{"formula": "InAl3As4", "sg": "#215", "xc": "DFT-LDA", "volume per atom [Å3/atom]": 23.5}
{"formula": "AgAl", "sg": "#164", "xc": "PET-OMAD-S (machine-learned potential)", "bulk modulus B0 [GPa]": 99}
{"formula": "delafossite CuGaO2", "sg": "R-3m", "xc": "DFT (PBEsol)", "remark": "doubtful", "linear thermal expansivity along c at room temperature [ppm/°C]": 2.145}
{"formula": "TaVN2", "sg": "#187", "xc": "DFT (PBEsol)", "ρ_calc [g/cm³]": 11.27, "mean nearest-neighbor separation [angstrom]": 2.113, "unit-cell parameter a [angstrom]": 2.838, "length of lattice vector c [angstrom]": 5.490, "mean distance between the vanadium site and the 6 closest atoms [angstrom]": 2.087}